Calculated properties

AlSb on GaSb (ε = −2.25%) with cation-first stacking | Our DFT code (r2SCAN) (remark: positive if it keeps its carrier in the second material) | valence band offset 0.350 eV | conduction band offset 0.297 eV
In₂PAs on AlGa₃AsSb₃ (ε = +0%) with cation-first stacking | Our DFT code (r2SCAN) (remark: positive if it keeps its carrier in the second material) | valence band offset 0.491 eV | conduction band offset -0.112 eV
AlGaAs₂/GaAs (anion first, ε = −0.4% in GaAs) | VASP (LAK) (remark: positive if it keeps its carrier in the second material) | valence band offset 0.295 eV | conduction band offset 0.0738 eV
In₂PSb on InAs (ε = −0.65%) with cation-first stacking | VASP (PBE) (remark: positive if it keeps its carrier in the second material) | valence band offset -0.266 eV | conduction band offset 0.310 eV